* CH₂C(CH)N adsorbed on the Si-terminated TaSi₂(10-12) surface: rev-vdW-DF2 q_ads (Bader) -2.62 e, ΔΦ (after minus before adsorption) at one adsorbate per 1.53 nm² -0.32 eV, highest harmonic vibrational frequency of the adsorbate 3039 cm-1
* monoclinic ZrO₂(-111), hydroxylated (4.5 bridging OH per nm²), tricarbonyl(trimethylenemethane)ruthenium adsorbed on a full inhibitor layer of butanethiol (bound by BuSH + OH* → C4H9S* + H2O; 3.0 per nm²), less one molecule per cell,, 1.33 nm² surface unit cell: rev-vdW-DF2//r²SCAN+rVV10 (remark: not checked against measurements) adsorption energy of the intact molecule, negative when bound -0.82 eV
* a-WO₃ with 4.1 OH/nm² (W native oxide model), reaction OH* + Hacac → acac* + H2O (Hacac = acetylacetone (enol)), A = 1.46 nm², P = 10 Pa: transition-state theory on HSE06-D3(BJ)//r²SCAN+rVV10 (remark: r2SCAN+rVV10 missed its lab check on sticking probabilities; one patch of a glass that a learned potential made; other bonds change too; with estimated vibrations) log10 of the reverse rate constant in s⁻¹ at 250 °C 8.7
* otherwise bare AlN(10-10), reaction H* + H* → H2(g) (recombinative desorption) at two top atoms that surface each other across a trough (Al-H and N-H), surface cell area 1.23 nm²: transition-state theory on rev-vdW-DF2//r²SCAN+rVV10 (remark: r2SCAN+rVV10 missed its lab check on barriers; the products lie above the transition state) log k (base 10, s⁻¹), 1100 °C 9.3, log k (base 10, s⁻¹), 1350 °C 9.9, log k (base 10, s⁻¹), 1600 °C 10.3
* Ti–O bond cleavage in Ti(OH)₂F-OTi(OH)₃ (a cluster model of TiO₂) by H₂O₂ in aqueous solution with the reagent's O–O bond left intact, 1 M etchant, 3 more waters treated explicitly, bond from the metal to the incoming group forms first: LC-ωPBE-D3(BJ)/SMD//B3LYP-D4 (remark: this method missed its lab check; includes the metal's uptake of water; the metal may hold too few waters; forms with a further bridge, which can be much lower, were left out) Gibbs energy change ΔG for forming the prereaction complex from the separated reactants at 25 °C 11.6 kJ mol⁻¹, Gibbs energy of activation Δ‡G for TS1 measured from the isolated reactants (formation of the Ti-O bond, 25 °C) 19.3 kJ mol⁻¹, free energy of intermediate 1 (bond not yet cleaved, new ligand other than water bound to the metal) at 25 °C with respect to the separated reactants 8.3 kJ mol⁻¹, ΔG‡(TS2, H transfer) measured from the separated reactants at 25 °C 18.7 kJ mol⁻¹, ΔG(separated reactants → Int2) at 25 °C, with the bond still intact and a new ligand other than water on the metal 8.2 kJ mol⁻¹, ΔG(separated reactants → Int3, 25 °C) with the bond unbroken and a new metal-bound group other than H₂O -44.3 kJ mol⁻¹
* bare (-111)-oriented monoclinic HfO₂ surface, ordered monolayer of the phosphonic acid C11H26NO3P (R-PO(OH)2 → RPO3H* + H*, R = 11-aminoundecyl, H* on a surface anion), surface density 4.58 molecules per nm², 2 in each cell: rev-vdW-DF2 (remark: not checked against measurements; a proton has passed between the heads, so the equation gives their average form) grafting energy per molecule from the vapour onto the ungrafted surface (favourable when negative) -3.56 eV, monolayer formation energy per unit area from the uncoated surface and the gas (negative if favourable) -16.3 eV/nm²
* amorphous In-Ga-Zn-O (In:Ga:Zn = 5:1:3), O atom (bonded to 3 In and 1 Zn; 3.86 Å from the defect) at interstitial H (charge -1; as H on metal; nearest metals In at 1.8 Å, Ga at 2.0 Å, Ga at 2.6 Å, Zn at 2.8 Å and In at 3.4 Å): LAK on r²SCAN geometries (remark: such values missed their lab check; a learned potential made the glass; usually not the lowest form at this charge) ¹⁷O quadrupole coupling constant (C_Q) 2.56 MHz
* gas-phase dissociative ionization e⁻ + WCp → W + Cp⁺ + 2 e⁻: PBE0-D3(BJ)//ωB97X-D3(BJ) (remark: not checked against measurements; a ground state's spin is unsure; a structure keeps a stray imaginary mode) minimum energy thermochemically required for the reaction at 0 K 11.56 eV
* 2H-WSe₂:As (P63/mmc, [As] = 5.0×10²⁰ cm⁻³, 1.56% of Se sites), bulk layered structure, periodically repeated neutral impurities, r2SCAN+rVV10 lattice of the pure host, spin-orbit coupling not included: LAK on r²SCAN+rVV10 geometries (remark: not checked against measurements) energy of the conduction valley at 0.25 of the way from K to H relative to the band edge (undoped host) 0.263 eV, change on doping in the energy of the conduction valley at 0.25 of the way from K to H relative to the band edge -0.001 eV, depth of the valence valley at K below the valence band edge (undoped host) 0.223 eV, change on doping in the depth of the valence valley at K below the valence band edge -0.020 eV
* polar orthorhombic (Pca21) HfO2 with Ca on 3.12% of the cation sites and compensating vacancies on 1.56% of the O sites, clamped to the polar phase's (001) plane at +2% biaxial strain, in its own lowest orientation, one quasi-random Hf31CaO63 cell: r²SCAN+rVV10 (remark: not checked against measurements) smallest of the three pseudocubic lattice parameters 4.966 angstrom, intermediate pseudocubic lattice parameter 5.122 angstrom, largest of the three pseudocubic cell lengths 5.340 angstrom
* γ-TiAl [P4/mmm, No. 123], single-crystalline, (111) top surface, in-plane current with I ⟂ [1-10], specularity parameter p = 0 at all surfaces: r²SCAN + a Boltzmann size-effect model (remark: not checked against measurements; its bulk resistivity comes from a calculation that missed its lab check) ρ(295 K) of a square wire, w = h = 5 nm 45.1 uOhm cm, ρ(295 K) of a square wire, w = h = 10 nm 33.5 uOhm cm, ρ(295 K) of a square wire, w = h = 20 nm 27.5 uOhm cm
* gaseous In(CH2Ph)Cl2: PBE0-D3(BJ) dipole moment μ 3.80 D, HOMO energy level -7.03 eV, calculated E_LUMO − E_HOMO 5.03 eV, E_ZPVE 316.3 kJ mol⁻¹, entropy at 298 K and standard pressure 454 J/(mol K), harmonic frequency of the mode with the highest IR intensity 365 cm-1
* extra Co atom in amorphous fluorosilicate glass (SiOF) with 7% F, in the 0 charge state, mean over the most stable site of each cell: r²SCAN (remark: not checked against measurements; the glass is a bond-switching model) E_sol (ref. bulk Co) 3.66 eV, solution energy (atomic Co reference) -0.97 eV
* the gas-phase silylation Ti(N(CH3)2)4 + SiH4 → Ti(N(CH3)2)3(SiH3) + HN(CH3)2: ωB97X-D3(BJ) interatomic distance R(Ti-Si) of the newly created bond in the first product 2.58 angstrom, Mayer bond order of the new Ti-Si bond in the first product 0.87, Hirshfeld stockholder charge on the first product's titanium atom 0.40 e, length of the newly formed H–N bond in the second product 1.01 angstrom, Mayer bond order of the second product's new hydrogen–nitrogen bond 0.98
* isolated neutral Cd–Sn atom pair, putative electronic ground state: scalar-relativistic r²SCAN ε_HOMO(R = 1.4 Å) -5.40 eV, ε_HOMO(R = 1.5 Å) -5.55 eV, ε_HOMO(R = 1.6 Å) -5.44 eV, ε_HOMO(R = 1.8 Å) -5.14 eV, ε_HOMO(R = 2 Å) -4.91 eV, ε_HOMO(R = 2.2 Å) -4.71 eV
* one Fe atom on free-standing pristine monolayer 1T-HfSe2: RPBE on r²SCAN+rVV10 geometries (remark: not checked against measurements) penetration barrier through the sheet from the landing site 2.02 eV
* pristine Cu(111) compared to a-HfO₂ with a surface OH density of 6.7 per nm², initial uptake of (cyclopentadienyl)tris(dimethylamido)hafnium after the inhibitor bis(dimethylamino)dimethylsilane (100 Pa; a full layer wherever it stays), gas-phase precursor at a pressure of 10 Pa: transition-state theory on r²SCAN+rVV10 (no better than guessing on published processes) (remark: this method missed its lab check on sticking probabilities; first steps on ideal surfaces, not a film's selectivity; one patch of a glass that a learned potential made; the limits are for a further step that takes 1 s or no time; this approach missed its lab check on selectivity; uptake on Cu(111) may be too high; uptake on HfO2 is rough) lower bound on the uptake rate on Cu(111) relative to that on HfO₂ at 150 °C, as log10 24.5, lower bound on the uptake rate on Cu(111) relative to that on HfO₂ at 250 °C, as log10 21.8, lower bound on the uptake rate on Cu(111) relative to that on HfO₂ at 350 °C, as log10 19.4, upper estimate of log10 of the uptake rate on Cu(111) relative to HfO₂ at 150 °C 27.0, upper estimate of log10 of the uptake rate on Cu(111) relative to HfO₂ at 250 °C 23.8, upper estimate of log10 of the uptake rate on Cu(111) relative to HfO₂ at 350 °C 21.1
* InN [P6₃mc, No. 186], perfect a-type screw dislocation in the basal plane, Burgers vector 1/3⟨11-20⟩, line along ⟨11-20⟩, core structure: shuffle set, in the middle of a six-membered ring, dipole array with cores 17 Å apart: r²SCAN (remark: not checked against measurements) elastic energy prefactor Kb²/(4π) of the dislocation line 0.335 eV/Å, excess volume per unit length, ΔV/L 0.0 Å³/Å
* a-In-Ga-O (cation ratio In:Ga = 1:2), Ga atom (bonded to 4 O at 1.84 to 1.88 Å), pristine structure from quench run 1: r²SCAN with semicore states (remark: such values missed their lab check; a learned potential made the glass) ⁷¹Ga quadrupole coupling constant (C_Q) -18.0 MHz
* an isolated pair of neutral Ca and Cs atoms, lowest electronic state found: scalar-relativistic r²SCAN ΔE from the lowest to the next-lowest electronic configuration found at R = 0.3 Å 0.97 eV, ΔE from the lowest to the next-lowest electronic configuration found at R = 0.6 Å 0.58 eV, ΔE from the lowest to the next-lowest electronic configuration found at R = 0.9 Å 0.54 eV, ΔE from the lowest to the next-lowest electronic configuration found at R = 1 Å 0.38 eV, ΔE from the lowest to the next-lowest electronic configuration found at R = 1.1 Å 0.86 eV, ΔE from the lowest to the next-lowest electronic configuration found at R = 1.2 Å 0.05 eV
* gas-to-solid reaction forming one CoSi₂(s) from Co(CO)₄(g) and 2 SiH₄(g), with 4 CO(g) and 4 H₂(g) as by-products: optB88-vdW//rev-vdW-DF2 (remark: this method missed its lab check, putting depositions too far uphill) electronic energy change of the reaction, ΔE 0.84 eV, thermodynamic driving force as ΔG of reaction at 200 °C, each gas at 1 bar -2.25 eV, thermodynamic driving force as ΔG of reaction at 300 °C, each gas at 1 bar -2.83 eV, thermodynamic driving force as ΔG of reaction at 400 °C, each gas at 1 bar -3.42 eV
* intermediate species in the vapor-phase ligand exchange of HfCl₄ with AlH(CH₃)₂ producing HfHCl₃ and Al(CH₃)₂Cl, S = 0, new bonds formed and old bonds not yet broken: PBE0-D3(BJ)//ωB97X-D3(BJ) (remark: not checked against measurements) relative enthalpy ΔH at 298 K (isolated reactants taken as zero) -99.0 kJ mol⁻¹
* gas-phase ion-pair formation e⁻ + SMe → H2CS⁺ + H⁻ + e⁻, parent molecule: methanethiyl radical: r²SCAN-D4//ωB97X-D3(BJ) (remark: not checked against measurements) minimum energy thermochemically required for the reaction at 0 K 10.80 eV
* amorphous InGaZnO4 (cooled at 3 K/ps), O atom (bonded to 2 In and 2 Ga at 1.91 to 2.22 Å), defect-free, quenched sample 3: LAK on r²SCAN geometries (remark: such values missed their lab check; a learned potential made the glass; the sign means little, as η is near 1) ¹⁷O quadrupole coupling constant (C_Q) -2.86 MHz